At the MVS level, HfY2CaP4 (No. 10) shows a density of states within about 0.4 eV of the Fermi energy of 0.108 states/eV per atom.
According to SCAN, Pd substituting for Ir (Pd_Ir) (site 3 of 4) in Ir9ZrHf2 (No. 123) (11.1% Pd) has a density of states within about 0.4 eV of the Fermi energy of 0.655 states/eV per atom.